Q: What does r2SCAN meta-GGA give for Cs₂ThCl₆ (P3̄m1)?
A: The r2SCAN-calculated ε_inf is 2.83.

Q: What does r2SCAN meta-GGA give for K₃BP₂ (C2/c)?
A: The r2SCAN-calculated ε_inf is 4.05.

Task: estimate the r2SCAN meta-GGA result for Cs₂KP (P6₃/mmc).
Answer: r2SCAN-calculated ε_inf 6.63

Task: estimate the r2SCAN meta-GGA result for Na₃AgBi₂O₆ (C2).
Answer: r2SCAN-calculated ε_inf 5.70

Task: estimate the r2SCAN meta-GGA result for BeSiO₃ (Pbcm).
Answer: r2SCAN-calculated ε_inf 2.54

Task: estimate the r2SCAN meta-GGA result for GaSeBr (P3m1).
Answer: r2SCAN-calculated ε_inf 4.95

Task: estimate the r2SCAN meta-GGA result for K2LuTe2Cl (P63/mmc).
Answer: r2SCAN-calculated ε_inf 4.66

Q: What does r2SCAN meta-GGA give for Na₃SbO₄ (P2/c)?
A: The r2SCAN-calculated ε_inf is 3.01.